First-principles data

the reactant complex (RC) of the oxidative addition Pt(CH3)2(CO)(g) + HBr(g) → PtH(CH3)2Br(CO)(g) (multiplicity: singlet) was studied in ωB97X-D3(BJ), where its r_Br–H (bond cleaved in the reaction) equals 1.43 Å, its Mayer bond index of the Br-H bond that the reaction cleaves equals 0.95, its distance between the Pt and Br atoms that become bonded in the reaction equals 2.60 Å, its Mayer bond index of the Pt-Br bond that the reaction creates equals 0.31, its distance between the Pt and H atoms that become bonded in the reaction equals 3.10 Å and its Mayer bond index of the Pt-H bond that the reaction creates equals 0.00.

Within ωB97X-D3(BJ), the bimolecular oxidative-addition reaction between RhCl(PF3)(g) and HBr(g) producing RhHBrCl(PF3)(g) is found to have a separation in the product of the bromine and hydrogen atoms whose bond was cleaved of 2.92 Å, a Mayer bond index for the cleaved Br-H bond in the product of 0.00, a new Rh–Br bond length in the product of 2.40 Å, a Rh-Br Mayer BO (bond formed, product) of 0.92, a new Rh–H bond length in the product of 1.50 Å and a Rh-H Mayer BO (bond formed, product) of 0.91.